DFT results

Within PBEsol, Mo diffusion in bulk bcc W (remark: the same calculation in r2SCAN missed its lab check) is found to have a migration barrier of the pair of substitutional Mo and a vacancy on W sites of 1.73 eV.